Crystal, Space group, Case, Method, Remark, Result
monoclinic P21/c HfO2 with 3.12% anion-site N doping and 1.56% of O sites vacant for charge compensation, -, "coherent with the polar phase's (001) plane at 0% biaxial strain, in its own energetically preferred orientation, Hf32O61N2 simulation cell", r²SCAN+rVV10, -, volumetric mass density 10.213 g cm⁻³; effective polar phonon frequency 350 cm-1
bare Al(111), -, "surface Al atom (bonded to 6 Al, and to Cl of the adsorbate; 0.3 Å above the adsorbate-free surface's top heavy atom) beside the adsorbed product of the step AlCl3 → AlCl2* + Cl*, coverage 0.91 per nm²", r²SCAN ΔSCF on r²SCAN+rVV10 geometries, "its lab check passed, but had no case like this; the product may have lower forms", "binding energy of the Al 2p3/2 photoemission line (zero at the Fermi level, calibrated using one measured line) 73.02 eV; ΔBE(Al 2p3/2) vs. the substrate peak 0.37 eV; initial-state component of the Al 2p3/2 binding energy shift with respect to the substrate line 0.26 eV; final-state relaxation term in BE(Al 2p3/2) − BE(substrate Al 2p3/2) 0.11 eV"
a-Ga2O3, -, "O atom (bonded to 3 Ga; 2.66 Å from the defect) at interstitial H (charge -1; as H on metal; nearest metals Ga at 1.5 Å, Ga at 2.6 Å, Ga at 2.6 Å, Ga at 2.7 Å and Ga at 3.4 Å)", r²SCAN, "not checked against measurements; a learned potential made the glass; usually not the lowest form at this charge; without the cell's charged background, about 0.2 eV higher per unit of positive charge; with the core hole its sign may differ", "initial-state oxygen 1s core-electron binding energy minus its mean value in the film without defects -0.28 eV; O 1s BE shift (initial state only, same atom, defective minus pristine) -0.35 eV"
wet-etch step in which aqueous HF2⁻ and NH4⁺ together break the Ti-O bond of the TiO2 model Ti(OH)3-OTi(OH)3, -, "3 additional explicit water molecules, 1 M preassociated etchant, incoming ligand binds to the metal first", r²SCAN-D4/SMD//B3LYP-D4, "this method missed its lab check; includes the metal's uptake of water; the metal may hold too few waters; forms with a further bridge, which can be much lower, were left out", "ΔG of the reactant complex vs. separated reactants (25 °C) -7.4 kJ/mol; Gibbs energy of activation for TS1 measured from the separated reactants (Ti-F formation and H transfer, 25 °C) -1.2 kJ/mol; free energy of intermediate 1 (bond not yet cleaved, new ligand other than water bound to the metal) at 25 °C with respect to the separated reactants -34.6 kJ/mol; Gibbs energy of the Ti–F bond-forming transition state (TS2) at 25 °C measured from the reactants at infinite separation -22.8 kJ/mol; second-intermediate free energy referenced to the free reactants (bond not yet broken, entering group other than water bonded to the metal, 25 °C) -71.2 kJ/mol; G(TS3, H transfer) − G(isolated reactants) at 25 °C -20.1 kJ/mol"
reaction Hf(N(CH3)2)2(NH3)(Cp)* → Hf(N(CH3)2)(NH3)(Cp)* + N(CH3)2* on Hf/N-terminated HfN(100), -, -, harmonic transition-state theory on optB88-vdW//rev-vdW-DF2, "the same calculation in rev-vdW-DF2 missed its lab check on barriers; the barrier may be too low, as DFT didn't follow the whole path", "log₁₀ of the forward rate constant kf (s⁻¹) at 200 °C 4.5; log₁₀ of the forward rate constant kf (s⁻¹) at 300 °C 6.0; log₁₀ of the forward rate constant kf (s⁻¹) at 400 °C 7.0; log₁₀(k_−1/s⁻¹), reverse step, per site with θ = 1 for each reacting adsorbate, T = 300 °C 3.4"
aqueous [Hf(C2H3O2)(OH)2(H2O)4]⁺, -, "dodecahedral, singlet, ligand bound by 2 carboxyl O; ligand, in any protonation state: acetate", ωB97M-V/SMD//B3LYP-D4 with 12 explicit outer waters, -, total IAO charge on the outer water molecules 0.22 e
α-Al2O3, R-3c, "La on Al's site next to Zn on Al's site, charge 0, spin 1/2, about C1 symmetry, nucleus: Zn with 4 O at 1.88 to 2.06 Å, part of the defect, 2.43 Å from the atom with the most spin", DD-PBE0 on HSE06 geometries, -, ⁶⁷Zn quadrupolar coupling constant CQ 26.1 MHz; spin density integrated over the atom's Voronoi cell -0.001 electrons
a-In–Ga–Zn–O with cation ratio In:Ga:Zn = 5:1:3, -, "Ga atom (bonded to 4 O; 3.71 Å from the defect) at an O vacancy holding one H (charge +1; as H on metal; the missing O was bonded to 4 In; nearest metals In at 2.0 Å, In at 2.0 Å, In at 2.3 Å, In at 3.6 Å and In at 3.6 Å)", HSE06 on r²SCAN geometries, such values missed their lab check; a learned potential made the glass, gallium-71 quadrupolar coupling C_Q -16.7 MHz